DFT results

| formula | case | method | remark | result |
|---|---|---|---|---|
| Al(CH3)3* → Al(CH3)2* + CH3* on Mo(110) with 7.1 CH3/nm² preadsorbed | A = 1.12 nm² | rev-vdW-DF2 | the layer rearranges into a higher form than its reference, and a lower one may exist; getting through the layer probably has a higher barrier | Al-C bond length in the transition state (breaking bond) 3.18 Å; abs(ν_imag) at the TS, rigid slab 238 cm-1; total net Bader charge of the adsorbed species in the TS geometry -0.32 e; ΔZPE‡ (forward) 0.03 eV |
| reaction Al(CH2CHCH2)(N(CH3)2)* → Al(N(CH3)2)* + CH2CHCH2* on Al/Rh-terminated RhAl(110) | - | rev-vdW-DF2 | - | Al-C bond length in the transition state (breaking bond) 3.37 Å; abs(ν_imag) at the TS, rigid slab 93 cm-1; total net Bader charge of the adsorbed species in the TS geometry 0.80 e; ΔZPE‡ (forward) -0.03 eV |
| *Al(CH3)2Cl → *Al(CH3)Cl + *CH3 on the Al-terminated (100) facet of RuAl | - | rev-vdW-DF2 | - | Al-C bond length in the transition state (breaking bond) 3.41 Å; abs(ν_imag) at the TS, rigid slab 47 cm-1; total net Bader charge of the adsorbed species in the TS geometry -1.50 e; ΔZPE‡ (forward) -0.02 eV |
| reaction Al(N(CH3)2)2(EtCp)* → Al(N(CH3)2)2* + (EtCp)* on Al/Co-terminated CoAl(110) | - | rev-vdW-DF2 | - | Al-C bond length in the transition state (breaking bond) 2.95 Å; abs(ν_imag) at the TS, rigid slab 116 cm-1; total net Bader charge of the adsorbed species in the TS geometry -0.33 e; ΔZPE‡ (forward) -0.04 eV |
| reaction Al(EtCp)(CH3)2* → Al(EtCp)(CH3)* + CH3* on Al/Ni-terminated NiAl(110) | - | rev-vdW-DF2 | - | Al-C bond length in the transition state (breaking bond) 2.64 Å; abs(ν_imag) at the TS, rigid slab 92 cm-1; total net Bader charge of the adsorbed species in the TS geometry -0.17 e; ΔZPE‡ (forward) 0.03 eV |
| the reaction AlH(CH3)Cl* → AlHCl* + CH3* on Al/Sc-terminated Al3Sc(111) | - | rev-vdW-DF2 | - | Al-C bond length in the transition state (breaking bond) 2.40 Å; abs(ν_imag) at the TS, rigid slab 205 cm-1; total net Bader charge of the adsorbed species in the TS geometry -1.06 e; ΔZPE‡ (forward) -0.03 eV |
| reaction Al(CH3CH(CH3)O)(C2H5)* → Al(CH3CH(CH3)O)* + C2H5* on Al-terminated γ-TiAl(110) | - | rev-vdW-DF2 | - | Al-C bond length in the transition state (breaking bond) 2.64 Å; abs(ν_imag) at the TS, rigid slab 45 cm-1; total net Bader charge of the adsorbed species in the TS geometry -0.84 e; ΔZPE‡ (forward) -0.03 eV |
| the reaction Al(hfac)(CH3)2* → Al(hfac)(CH3)* + CH3* on Cu(111) | hfac: hexafluoroacetylacetonate | rev-vdW-DF2 | - | Al-C bond length in the transition state (breaking bond) 2.39 Å; abs(ν_imag) at the TS, rigid slab 103 cm-1; total net Bader charge of the adsorbed species in the TS geometry -0.56 e; ΔZPE‡ (forward) -0.05 eV |
| reaction Al(hfac)(CH3)* → Al(hfac)* + CH3* on Rh(111) | hfac: hexafluoroacetylacetonate | rev-vdW-DF2 | - | Al-C bond length in the transition state (breaking bond) 2.87 Å; abs(ν_imag) at the TS, rigid slab 127 cm-1; total net Bader charge of the adsorbed species in the TS geometry 0.25 e; ΔZPE‡ (forward) -0.04 eV |
| the reaction Al(C2H5)F* → AlF* + C2H5* on Al-terminated Al3Ta(110) | - | rev-vdW-DF2 | the saddle has no imaginary mode on a rigid slab; the saddle is mainly another motion than the bond's breaking | Al-C bond length in the transition state (breaking bond) 3.34 Å; total net Bader charge of the adsorbed species in the TS geometry -0.92 e; ΔZPE‡ (forward) -0.02 eV |
| reaction Ti(N(CH3)2)2Cl* + Al(CH3)3Cl* → Ti(N(CH3)2)2(CH3)Cl* + Al(CH3)2Cl* on Al-terminated Al3Ti(110) | - | rev-vdW-DF2 | - | Al-C bond length in the transition state (breaking bond) 2.08 Å; Ti–C distance in the transition state, forming bond 3.65 Å; abs(ν_imag) at the TS, rigid slab 80 cm-1; total net Bader charge of the adsorbed species in the TS geometry -1.80 e; ΔZPE‡ (forward) -0.01 eV |
| reaction Al(iPr-amd)(CH3)2* → Al(iPr-amd)(CH3)* + CH3* on Al-terminated θ-CuAl2(001) | iPr-amd: N,N'-diisopropylacetamidinate | rev-vdW-DF2 | the barrier may be too low, as DFT didn't follow the whole path | Al-C bond length in the transition state (breaking bond) 2.56 Å; abs(ν_imag) at the TS, rigid slab 72 cm-1; total net Bader charge of the adsorbed species in the TS geometry -0.59 e; ΔZPE‡ (forward) 0.03 eV |
| reaction between surface-bound Al(CH3) and H that leaves Al and CH4 adsorbed on the (0001) plane of cobalt | - | rev-vdW-DF2 | - | Al-C bond length in the transition state (breaking bond) 2.15 Å; C–H distance in the transition state, forming bond 1.49 Å; abs(ν_imag) at the TS, rigid slab 1324 cm-1; total net Bader charge of the adsorbed species in the TS geometry 0.98 e; ΔZPE‡ (forward) -0.05 eV |
| surface reaction Al(CH3)3_ads → Al(CH3)2_ads + CH3_ads on Ru(0001) with an Al precoverage of 13.8 × 10¹⁴ atoms/cm² | A = 1.02 nm² | rev-vdW-DF2 | the surface itself rearranges | Al-C bond length in the transition state (breaking bond) 3.21 Å; abs(ν_imag) at the TS, rigid slab 31 cm-1; total net Bader charge of the adsorbed species in the TS geometry -0.72 e; ΔZPE‡ (forward) -0.01 eV |
| reaction Al(C2H5)(acac)* → Al(acac)* + C2H5* on Al/Ir-terminated IrAl(110) | acac: acetylacetonate | rev-vdW-DF2 | - | Al-C bond length in the transition state (breaking bond) 2.77 Å; abs(ν_imag) at the TS, rigid slab 43 cm-1; total net Bader charge of the adsorbed species in the TS geometry 1.01 e; ΔZPE‡ (forward) 0.02 eV |